Computed values

## Ba2CuPoO6 (space group Fm-3m), neutral Cu-on-Po antisite, 40-atom cell, from the pure elements
MS-B86bl results
remark: doubtful: it includes the strain energy of another functional's geometry
ΔEf: 3.1 eV

## Ga5AlN6 (space group C222), neutral V_N (next to 4 Ga), 24-atom cell, chemical potentials of the pure elements
DFT (PBEsol) results
ΔEf: 3.6 eV

## LiCuIn2S4 (space group I-4), neutral Li vacancy, 40-atom cell, from the pure elements
r2SCAN meta-GGA results
ΔEf: 3.2 eV

## Ca2VO3 (space group Immm), neutral O vacancy (site 2 of 2), 36-atom cell, from the pure elements
DFT (PBEsol) results
ΔEf: 6.1 eV

## RbNaCuP (space group P2_1/m), neutral Rb_Na, 32-atom cell, chemical potentials of the pure elements
HSE06 hybrid DFT results
remark: doubtful: it includes the strain energy of another functional's geometry
ΔEf: 0.4 eV

## PbSn2HgTe4 (space group P2/m), neutral Pb_Hg, 32-atom cell, chemical potentials of the pure elements
BEEF-vdW results
remark: doubtful: it includes the strain energy of another functional's geometry
ΔEf: -0.8 eV

## VPd9Zn2 (space group P4/mmm), neutral Pd vacancy (site 3 of 4), 48-atom cell, from the pure elements
PET-OMat-S (machine-learned potential) results
ΔEf: 1.3 eV

## Sc4RuZn (space group P4/mmm), neutral Ru-on-Sc antisite (4-fold site), 24-atom cell, from the pure elements
DFT (PBEsol) results
remark: doubtful
ΔEf: 0.5 eV

## NbMo15 (space group Pm-3m), neutral V_Mo (site 4 of 4), in the niobium-rich limit, using a cell of 32 atoms
DFT (PBEsol) results
ΔEf: 3.1 eV

## Hf2Zr2SnSe10 (space group P-3m1), neutral V_Zr, 45-atom cell, chemical potentials of the pure elements
SevenNet-l3i5+D3(BJ) (machine-learned potential) results
ΔEf: 6.9 eV

## RhCo5Ni2 (space group Pmmn), neutral V_Ni, 32-atom cell, chemical potentials of the pure elements
r2SCAN meta-GGA results
ΔEf: 1.7 eV

## Ag3SiTe4 (space group Pmn21), neutral Te vacancy (site 2 of 3), 32-atom cell, from the pure elements
SOGGA results
remark: doubtful: it includes the strain energy of another functional's geometry
ΔEf: 1.4 eV

## Sr2Rh5Zn5 (space group Pmmm), neutral V_Rh (next to 3 Rh and 5 Zn), 24-atom cell, chemical potentials of the pure elements
optB88-vdW results
remark: doubtful: it includes the strain energy of another functional's geometry
ΔEf: 1.2 eV

## Zr6NiGa2 (space group P-62m), neutral Ga_i, 27-atom cell, chemical potentials of the pure elements
TM results
remark: doubtful: it includes the strain energy of another functional's geometry
ΔEf: 0.5 eV

## Mg4AlNbO8 (space group F-43m), neutral V_Mg, 56-atom cell, chemical potentials of the pure elements
SCAN+rVV10 results
remark: doubtful: it includes the strain energy of another functional's geometry
ΔEf: 8.7 eV

## MnPt2Cu5 (space group Pbam), neutral Pt vacancy, 32-atom cell, from the pure elements
DFT (PBEsol) results
ΔEf: 2.3 eV

## CaLa2Ru (space group C2/m), neutral H interstitial, 24-atom cell, from the pure elements
SCAN+rVV10 results
remark: doubtful: it includes the strain energy of another functional's geometry
ΔEf: -0.8 eV

## Nb3VN4 (space group P3m1), neutral Vac_Nb (site 3 of 3), 32-atom cell, chemical potentials of the pure elements
HSE06 hybrid DFT results
remark: doubtful: it includes the strain energy of another functional's geometry
ΔEf: 3.4 eV

## Hf3Pt2NiAl3 (space group P31m), neutral Ni_Pt, 27-atom cell, chemical potentials of the pure elements
r2SCAN-L results
remark: doubtful: it includes the strain energy of another functional's geometry
ΔEf: 1.2 eV

## InGa5N4As2 (space group Cm), neutral V_N (site 2 of 4), 36-atom cell, chemical potentials of the pure elements
HSE06 hybrid DFT results
remark: doubtful: it includes the strain energy of another functional's geometry
ΔEf: 2.2 eV

## PtAgCuAl9 (space group P4mm), neutral C_i, 48-atom cell, chemical potentials of the pure elements
HSE06 hybrid DFT results
remark: doubtful: it includes the strain energy of another functional's geometry
ΔEf: 1.4 eV

## Ga2Al3As4Sb (space group Imm2), neutral As_Al (site 1 of 3), 30-atom cell, chemical potentials of the pure elements
PET-MAD-S 1.6 (machine-learned potential) results
ΔEf: 2.6 eV

## Hf2TaSe6, neutral V_Se (next to 3 Hf) in a sheet, 27-atom cell, chemical potentials of the pure elements
r2SCAN+SOC results
remark: doubtful: it includes the strain energy of another functional's geometry
ΔEf: 3.2 eV

## Ba2NbN3 (space group C2/c), neutral V_N (site 2 of 4), 24-atom cell, chemical potentials of the pure elements
HSE06 hybrid DFT results
remark: doubtful: it includes the strain energy of another functional's geometry
ΔEf: 3.5 eV